[r²SCAN+rVV10] C₁₄H₁₃NO₅ (space group P1̄, #2): electrons per atom (filled shells, C 2p) = 2.6, band centre from the valence band top (filled shells, C 2p) = -5.05 eV, electrons per atom (filled shells, H 1s) = 0.7, band centre from the valence band top (filled shells, H 1s) = -5.30 eV, electrons per atom (filled shells, O 2p) = 4.5, band centre from the valence band top (filled shells, O 2p) = -3.81 eV
[r2SCAN] BaTaAsO₆ (space group P312, #149): electron mass (in the ab plane) = 0.52 m_e, electron mass (along c) = 2.0 m_e